Q: What does DFT-r2SCAN give for sulvanite-type Cu3S4Ta?
A: The formation energy is -0.7 eV per atom.